[PBEsol] wurtzite AlN containing 8.33 at.% yttrium relative to total cations, (0001) film under -1% biaxial strain, one quasirandom Al44Y4N48 supercell, lowest of the unconstrained polarization-reversal paths found, 48 f.u. reversed (remark: not checked against measurements): ΔE_sw (switching barrier) = 73.9 meV per formula unit
[LDA] wurtzite GaN co-doped with Be (12.5% of cation sites) and Si (12.5% of cation sites), unstressed, one Ga36Be6Si6N48 SQS, uniform polarity inversion across the flat-layer hexagonal state (remark: not checked against measurements): ΔE_sw (switching barrier) = 457.1 meV per formula unit, energy of the switched state referenced to the as-built state, dopants staying on the same sites = 2.0 meV per formula unit, switched charge density along c divided by two (P_s) = 142.5 μC/cm2
[HSE06 on r²SCAN+rVV10 geometries] polar orthorhombic (Pca21) ZrO2 with Ce on 12.5% of the cation sites, (111) film at +2% biaxial strain, one quasi-random Zr28Ce4O64 cell, uniform polarization reversal with the polar and spacer layers swapping roles (remark: not checked against measurements): ΔE_sw (switching barrier) = 15.6 meV per formula unit
[PBEsol] ferroelectric Pca21-phase Hf0.5Zr0.5O2 with uncompensated V_O (1.56% of O sites), (111) film, -2% biaxial strain, Hf16Zr16O63 SQS cell, homogeneous polarization switching with polar and spacer layers interchanged (remark: not checked against measurements): ΔE_sw (switching barrier) = 45.5 meV per formula unit, energy of the switched state referenced to the as-built state, dopants staying on the same sites = 10.1 meV per formula unit, switched charge density along c divided by two (P_s) = 58.4 μC/cm2
[r²SCAN+rVV10] polar orthorhombic (Pca21) HfO2 with La on 6.25% of the cation sites and compensating vacancies on 1.56% of the O sites, (001) film at -1% biaxial strain, one quasi-random Hf30La2O63 cell, lowest unconstrained path found for polarization reversal in 32 formula units (remark: not checked against measurements): ΔE_sw (switching barrier) = 39.5 meV per formula unit
[r2SCAN] Hf0.5Zr0.5O2:Ga (Pca2₁, 12.5% cation-site substitution, 3.12% of O sites vacant for charge balance), Hf14Zr14Ga4O62 SQS (one configuration), (001) film strained biaxially by -2%, collective polarization reversal, anions crossing the cation planes, Pbcm-mediated (remark: not checked against measurements; includes an atom's hop to another site): ΔE_sw (switching barrier) = 126.5 meV per formula unit, energy of the switched state referenced to the as-built state, dopants staying on the same sites = 17.8 meV per formula unit, switched charge density along c divided by two (P_s) = 75.8 μC/cm2
[r²SCAN+rVV10] wurtzite AlN co-doped with Li (2.08% of cation sites) and Si (4.17% of cation sites), unstressed, one Al45Si2LiN48 SQS, uniform polarity inversion across the flat-layer hexagonal state (remark: not checked against measurements): ΔE_sw (switching barrier) = 222.9 meV per formula unit, energy of the switched state referenced to the as-built state, dopants staying on the same sites = -0.4 meV per formula unit, switched charge density along c divided by two (P_s) = 135.3 μC/cm2
[r2SCAN] polar orthorhombic (Pca21) HfO2 with Sc on 6.25% of the cation sites and compensating vacancies on 1.56% of the O sites, (111) film at +1% biaxial strain, one quasi-random Hf30Sc2O63 cell, lowest unconstrained path found for polarization reversal in 32 formula units (remark: not checked against measurements): ΔE_sw (switching barrier) = 39.0 meV per formula unit